Q: What does PBE0-D3(BJ) give for gaseous LaMe3?
A: The La-C bond length (central atom to ligand) is 2.460 angstrom, the q(La) of the central atom, IAO is 1.25 e and the QTAIM charge on the central La is 1.88 e.

Task: estimate the HSE06 hybrid DFT result for a regular Si-O bond near the interface of amorphous SiO2 on amorphous InGaZnO4 (model 2) (0.8 Å into the amorphous SiO2 from interface 2, total charge 0, reaction: Si-O + H2 → Si-H + H-O) (remark: one path at one site in one model; an end point may not be fully relaxed; the path dips below its start; not checked against measurements).
Answer: EIS relative to neutral site + H2(g) 0.30 eV

Q: What does r²SCAN-D4//ωB97X-D3(BJ) give for the gas-phase dissociative electron attachment e⁻ + InMe2(NC4H8) → InMe(NC4H8)⁻ + CH3 (ligand: pyrrolidino) (remark: not checked against measurements)?
A: The thermochemical reaction threshold ΔE(0 K) is 0.85 eV.

Q: What does scalar-relativistic r²SCAN give for the K + Sr system (two neutral atoms in free space) (zero of energy at infinitely separated atoms, lowest electronic state obtained) (remark: not checked against measurements)?
A: The interaction energy at a separation of 0.6 Å is 769.0 eV, the interaction energy at a separation of 0.7 Å is 485.7 eV, the interaction energy at a separation of 0.8 Å is 319.3 eV, the interaction energy at a separation of 0.9 Å is 212.5 eV, the interaction energy at a separation of 1 Å is 142.4 eV and the interaction energy at a separation of 1.1 Å is 98.97 eV.

Task: estimate the ωB97X-D3(BJ) result for gaseous RuH(Me-amd)2(NH2)(CO) (Me-amd: N,N'-dimethylacetamidinate) (remark: a species has a lower, rearranged form).
Answer: net dipole moment 3.12 D

Q: What does r²SCAN on HSE06 geometries give for the complex formed by a fluorine-on-oxygen substitution and a vacancy on the oxygen sublattice in ordered Hf0.5Zr0.5O2 (Pc, #7) (polar orthorhombic phase, Hf and Zr in alternate (001) planes, charge 0, spin 1/2, on the O site with 2 Hf and 1 Zr at a mean 2.11 Å and the O site with 2 Hf and 2 Zr at a mean 2.19 Å, about C1 symmetry, nucleus: Hf with 6 O at 2.07 to 2.38 Å, 3.27 Å from the atom with the most spin) (remark: hardly checked against measurements for such a metal; the orbital term is left out, and may be large; the isotropic part lacks core polarization)?
A: The ¹⁷⁷Hf Fermi contact hyperfine interaction is -7.33 MHz and the ¹⁷⁷Hf dipolar HFC A_dip (A∥ = A_iso + 2A_dip) is 3.10 MHz.

Task: estimate the ωB97M-V//r²SCAN+rVV10 result for the reaction Ru(EtCp)(dmpd) → Ru(EtCp)* + dmpd* (Ru(EtCp)(dmpd) = (2,4-dimethylpentadienyl)(ethylcyclopentadienyl)ruthenium) on amorphous Ta2O5 with 4.7 OH/nm² (1.27 nm² surface unit cell) (remark: r2SCAN+rVV10 missed its lab check on barriers; a lower path may exist; one patch of a glass that a learned potential made; the slab has a lower form).
Answer: ΔE‡ (from the adsorbed state) 2.86 eV and transition-state level, with the zero of energy at the separated reactants 1.29 eV

Task: estimate the r²SCAN ΔSCF on r²SCAN+rVV10 geometries result for an F atom (in FN; bonded to N; accepting an H bond from O) of reacted NF3 (split into FNO (with O from the slab, with no bond to the surface) and 2 × F (on Si)) on dehydrated a-SiO2 (strained, exposed Si sites, 1.4 free OH nm⁻²) (adsorbed at an areal density of 0.69/nm²) (remark: not checked against measurements; one small patch, and a learned potential made the glass; the surface is metastable, as it has a lower form; other products may be lower; less sure, as electrons probably drifted into a level that the hole pulls down).
Answer: EB(F 1s) − EB(F 1s, F bonded to N in NF3 gas) -4.51 eV and final-state relaxation contribution to the F 1s chemical shift from fluorine bonded to nitrogen in the free NF3 molecule -2.24 eV

Task: estimate the HSE06 on r²SCAN+rVV10 geometries result for 4L-WS2 (AbA BcB AbA BaB) (stacking listed bottom to top, anions in uppercase) (remark: not checked against measurements).
Answer: average electrostatic potential at the atoms of layer 2 relative to those of layer 1 (layers numbered from the bottom) -41.6 mV, average electrostatic potential at the atoms of layer 3 relative to those of layer 2 (layers numbered from the bottom) 48.5 mV and average electrostatic potential at the atoms of layer 4 relative to those of layer 3 (layers numbered from the bottom) -6.2 mV

Task: estimate the TASK on r²SCAN geometries result for Si3Ge (P-4m2) with Al on 4.17% of the Si sites (1.5×10²¹ cm⁻³) (ordered alloy, periodic array of neutral dopants, site beside 2 Si and 2 Ge, at the undoped r2SCAN lattice, site symmetry mm2, no spin-orbit coupling) (remark: the same calculation in HSE06 missed its lab check; another form is close in energy, and other methods may prefer it).
Answer: optical effective mass of holes m*_opt 0.351 m_e and bare plasma energy 2.43 eV

Q: What does r²SCAN+rVV10 give for HfO2 with the monoclinic P21/c structure and 6.25% cationic substitution by Sn (in-plane lattice fixed to the polar phase's (111) plane at 0% biaxial strain, most stable orientation of this phase, one Hf30Sn2O64 special quasirandom structure) (remark: the monoclinic phase is strongly distorted)?
A: The V per cation is 34.91 Å3 and the (σxx + σyy)/2 with z along the plane normal, tensile positive is 2.1 GPa.

Task: estimate the PBEsol on rescaled r²SCAN geometries result for a free-standing 0.57 nm diameter [110] nanowire of IrAl (Pm-3m, #221) (Al4Ir4 per period, 8 atoms in total) (remark: this method missed its lab check on elements' work functions; counted from a Fermi level inside its gap).
Answer: Φ 4.63 eV

Q: What does ωB97M-V/SMD//B3LYP-D4 give for the NH3-aided aqueous reaction of water with the SiO2 model cluster Si(OSiH3)2F-OSiH3 that breaks the Si–O bond (plus 3 explicit H2O, etchant conc. 1 M, proceeding associatively) (remark: this method missed its lab check; the change with temperature is unreliable)?
A: The Gibbs free energy barrier at 80 °C (largest rise from the reactants or any preceding minimum) is 67.0 kJ mol⁻¹ and the log10 of the per-bond transition state theory rate in s⁻¹ at 80 °C in 1 M etchant is 3.0.

Q: What does rev-vdW-DF2 give for the band of the bend of H bonded to two Si (the lower in wavenumber of 2 such; one mode per cell) at the reacting site after the step Cl* + H* → HCl(g) (with both atoms from the first of two neighbouring top atoms that aren't dimerised (SiH-Cl and SiH-H); each site atom also has an outer H) on otherwise H-covered Si(001)-2×1 (2.4 nm² cell) (remark: not checked against measurements; the product may have lower forms)?
A: The IR intensity per cell with the field normal to the surface is 0.0 km/mol.

Q: What does r²SCAN on r²SCAN+rVV10 geometries give for one H2O molecule in a-ZrO2 (most stable location in one simulation box, center-to-nearest-atom distance in undisturbed glass: 2.1 Å, shortest contact: H···O 1.40 Å) (remark: not checked against measurements; a learned potential made the glass; for the intact gas, which may also react with the glass)?
A: The binding energy of the dissolved species in the host (free gas as zero, negative if bound) is -0.61 eV.

Q: What does rev-vdW-DF2 give for CH3C(CH2)CH3(ads) on Si-terminated WSi2(112), tetragonal phase (remark: this method missed its lab check on binding energies)?
A: The adsorption free energy in the harmonic approximation at 200 °C and 10 Pa is 0.11 eV, the adsorption free energy in the harmonic approximation at 300 °C and 10 Pa is 0.39 eV and the adsorption free energy in the harmonic approximation at 400 °C and 10 Pa is 0.67 eV.